First-principles data

formula	symmetry	system	functional	remark	result
Al₃ScO₆	P3̄m1, No. 164	neutral scandium-site vacancy, 40-atom supercell	SCAN	-	net spin moment of the cell 3 μB; largest spin moment on one atom 0.370 μB
Al₂GaP₂As	P3m1, No. 156	(112̄0) facet, t_film = 3.9 Å	DFT-PBE	-	ionization potential 5.6 eV
Ga₂NP	P3m1, No. 156	neutral nitrogen-site vacancy (site 1 of 2), 32-atom supercell	DFT (LDA)	-	calculated gap between filled and empty levels 0.000 eV
Mg₈As₄Br₃Cl	R3̄m, No. 166	-	SevenNet-0 (machine-learned potential)	-	volume 23 Å³ per atom
MgCdSTe	P3m1	(11-20) surface, 8.6 Å film	DFT-PBEsol	-	calculated band gap 1.9 eV
AlMn₂Sb	P2₁, No. 4	-	DFT-PBE	-	density of states within about 0.2 eV of the Fermi level 0.511 states/eV per atom; spin polarisation near the Fermi level -42.50 %; largest spin moment on one atom 2.346 μB
GaInAsP	P3m1, No. 156	(112̄0) facet, t_film = 8.3 Å	DFT-PBE	-	mean distance to the nearest neighbour 2.439 Å; distance between the film's outermost nuclei 6.708 Å; shortest distance between two atoms 2.328 Å
Pb₅SSe₂Te₂	R3m, No. 160	(010) facet, t_film = 6.6 Å	DFT-PBEsol	-	mean distance to the nearest neighbour 2.798 Å; distance between the film's outermost nuclei 4.622 Å; shortest distance between two atoms 2.530 Å
TiSi	Cmmm	(010) surface, 6.2 Å film	DFT-PBEsol	-	mean distance to the nearest neighbour 2.617 Å; distance between the film's outermost nuclei 4.116 Å; shortest distance between two atoms 2.616 Å
1T-lithium titanium disulfide	-	neutral lithium self-interstitial, 36-atom supercell	RPBE	-	density of states within about 0.4 eV of the Fermi level 0.437 states/eV per atom
AlInPSb	R3m, No. 160	(112̄0) facet, t_film = 6.4 Å	revPBE	-	electron affinity 4.7 eV
Pd	I4/mmm	neutral B interstitial, under +1% of biaxial strain in the (001) plane, 27-atom cell	DFT (r2SCAN)	doubtful	density of states within about 0.4 eV of the Fermi level 1.327 states/eV per atom
BaSrCd4P4	C2/m	-	DFT-PBE	-	hole mass (harmonic mean over directions) 0.176 m_e
CoB (cobalt monoboride)	Pnma, No. 62	(001) facet, t_film = 3.9 Å	DFT-PBE	-	density of states within about 0.2 eV of the Fermi level 1.252 states/eV per atom
HfZrN2	P4/mmm	-	PET-MAD-S 1.6 (machine-learned potential)	-	volume 12 Å³ per atom
TiCoNiSi6	P3m1	-	DFT-PBEsol	-	density of states within about 0.4 eV of the Fermi level 0.299 states/eV per atom
Al₄Ti	C2/m, No. 12	-	DFT-PBEsol	doubtful: it includes the strain energy of another functional's geometry	energy of formation -0.2 eV per atom
MoSe₂ (molybdenum diselenide)	-	nanosheet	HSE06@PBE	-	electron affinity 3.5 eV
SrAg4Sb2	R-3m	Cd substituting for Ag (14-fold site), 6.25% Cd	DFT (r2SCAN)	-	density of states within about 0.4 eV of the Fermi level 0.158 states/eV per atom
TaAgK₂S₄	Fddd, No. 70	(010) facet, t_film = 16.9 Å	DFT (LDA)	-	electron affinity 3.4 eV
In2BAs3	P3m1	Zn substituting for B, under +3% of biaxial strain in the (0001) plane (on the ordered crystal's own axes), 1 in 4	DFT-PBE	doubtful: the cells may differ in a second way, such as a distortion that only some of them made, so their differences needn't come from the stated change	substitution energy -2.6 eV
ZrHfS₄	P2/m, No. 10	nanosheet, 1L	MACE-MPA-0+D3(BJ) (machine-learned potential)	-	energy of formation -1.6 eV per atom
AlGaNAs	P3m1, No. 156	(112̄0) facet, t_film = 7.2 Å	PW91	-	ionization potential 5.0 eV
L11 PtPd	R-3m	neutral Pt vacancy, 32-atom cell	DFT-PBE	doubtful	density of states within about 0.4 eV of the Fermi level 1.520 states/eV per atom